Simulation summary

- Ba2MgF6 (P-3m1): r2SCAN (remark: without LO-TO splitting) maximum zone-center phonon frequency (no LO-TO splitting) 454 cm-1
- B2 YIr (Pm-3m): r2SCAN (remark: without LO-TO splitting) maximum zone-center phonon frequency (no LO-TO splitting) 148 cm-1
- K5Pb2S5 (C2/m): r²SCAN+rVV10 (remark: has imaginary modes; without LO-TO splitting) maximum zone-center phonon frequency (no LO-TO splitting) 294 cm-1
- Sr4GaTaO8 (Cmmm): r2SCAN (remark: without LO-TO splitting) maximum zone-center phonon frequency (no LO-TO splitting) 851 cm-1